Calculated properties

Within BLYP, a (110)-oriented film of RhPdZnGa (about 8 Å thick, with Al for the outermost Ga) (remark: doubtful) is found to have a D(E) averaged from about 0.2 eV below to about 0.2 eV above EF of 0.377 states/eV per atom.

Within r2SCAN meta-GGA, the neutral Cs vacancy in Cs₂ScCoBr₆ (P-3m1) (30-atom cell) is found to have a total spin moment per cell of 6.998 μB and a largest on-site spin moment of 2.177 μB.

Within r²SCAN+D3(BJ), the neutral Hf vacancy (site 3 of 3) in Hf₃Sn₂Se₅Te₅ (P1) (30-atom cell) (remark: doubtful: the cell, or its vacuum, may be too small for this result) is found to have an average outward displacement of the defect's nearest neighbors of 0.045 Å and a max. displacement of host atoms of 1.031 Å.

Within r2SCAN meta-GGA, TaMo₆(100) (I4/mmm) (6.3 Å film) is found to have a nearest-neighbor distance averaged over all atoms of 2.541 Å, a film thickness t from the outermost nuclear positions of 4.937 Å and a shortest interatomic distance of 2.490 Å.

Within r2SCAN meta-GGA, Ca₄La₂As₃O₂(101) (I4/mmm) (13.3 Å film) is found to have a theoretical electronic band gap of 0.00 eV.

AlGaTe₂ (Cm) was studied in r²SCAN+rVV10, where its ΔHf equals -0.44 eV per atom.

Within DFT (PBEsol), Au-site Pd (next to 7 Au and 3 In) in Au₇In₃ (P-3c1) (1 in 42) (remark: doubtful) is found to have a substitution energy of -0.55 eV.

Within rev-vdW-DF2, Te-site Bi in TaW₃Se₇Te (P3m1) (1 in 4) is found to have a D(E) averaged from about 0.4 eV below to about 0.4 eV above EF of 0.193 states/eV per atom.

Within HSE06 hybrid DFT, Ta-site Nb (11-fold site) in TaRuB (Pmma) (1 in 12) (remark: doubtful: the cells may differ in a second way, such as a distortion that only some of them made, so their differences needn't come from the stated change) is found to have a D(E) averaged from about 0.4 eV below to about 0.4 eV above EF of 0.291 states/eV per atom.

La₃Co(001) (Pnma) (16.2 Å film) was studied in r²SCAN+rVV10, where its surface energy per unit area equals 1.04 J/m2.

Ru₇CuAl₆ (P4/mmm) was studied in DFT-LDA, where its D(E) averaged from about 0.4 eV below to about 0.4 eV above EF equals 0.894 states/eV per atom.

Within r2SCAN meta-GGA, Ag2ClI (I-42d) is found to have an elastic modulus C33 of 38.29 GPa, an elastic modulus C44 of 5.93 GPa, a frequency of the highest optical mode at Γ in the computed cell of 184.9 cm^-1, a Poisson's ratio (Hill) of 0.452, an aggregate compressional wave velocity VP of 2.643 km/s and a vt (polycrystal) of 0.781 km/s.

CaLaCo₄P₄(101) (P4/mmm) (14.2 Å film) was studied in r2SCAN meta-GGA, where its D(E) averaged from about 0.2 eV below to about 0.2 eV above EF equals 0.486 states/eV per atom, its spin polarisation in the vicinity of the Fermi level equals 12.90 % and its largest on-site spin moment equals 0.830 μB.

Within HSE06 hybrid DFT, Rh₅CuAl₄(110) (P4/mmm) (4.2 Å film) (remark: doubtful: it includes the strain energy of another functional's geometry) is found to have a surface energy per unit area of 2.21 J/m2.

Within r2SCAN meta-GGA, Sn-site Bi in chalcopyrite ZnSnAs₂ (1 in 8) is found to have a unit-cell edge length a of 5.890 Å, a c-axis lattice parameter of 11.81 Å, an average nearest-neighbor distance at the 4-coordinate dopant site of 2.782 Å and a relative change in mean atomic volume of 1.269 %.

Within r2SCAN meta-GGA, Hf₂ZrTi₃In₂ (Fmmm) is found to have a volume of 19.9 Å³ per atom.

Neutral N in an interstitial position in WMo₃ (P2/m) (32-atom cell) was studied in HSE06 hybrid DFT, where its D(E) averaged from about 0.4 eV below to about 0.4 eV above EF equals 0.467 states/eV per atom.

In₅N₂P₃ (Cm) was studied in r2SCAN meta-GGA, where its ΔHf equals -0.16 eV per atom.

Within HSE06 hybrid DFT, Ga-site Zn (next to 2 As and 2 Bi) in Ga₄As₃Bi (C2) (1 in 24) (remark: doubtful) is found to have a total spin moment per cell of 0.272 μB and a largest on-site spin moment of 0.035 μB.

Within SevenNet-l3i5 (machine-learned potential), In-site Cd (site 3 of 3) in Sr₂AuIn₃ (Cm) (1 in 12) is found to have a substitution energy of 0.14 eV.

A neutral Al interstitial in La2AlSi (Amm2) (48-atom cell, from the pure elements) was studied in r2SCAN meta-GGA, where its energy of formation equals 1.93 eV.

Ge3Si3C8 (R3m) was studied in PET-OMAD-S (machine-learned potential), where its Hill-averaged shear modulus GH equals 163.1 GPa, its VRH-averaged elastic modulus E equals 385.9 GPa, its elastic modulus C11 equals 433.3 GPa, its elastic modulus C12 equals 110.2 GPa, its elastic modulus C13 equals 55.08 GPa and its elastic modulus C33 equals 520.1 GPa.

Within HSE06 hybrid DFT, TaMo₈(110) (I4/mmm) (20.0 Å film) is found to have a work function Φ of 4.58 eV.

A neutral Si-on-Mg antisite (4-fold site) in Mg4SnSiO8 (C2/m) (28-atom cell, from the pure elements) was studied in SCAN+rVV10 (remark: doubtful: it includes the strain energy of another functional's geometry), where its energy of formation equals 4.60 eV.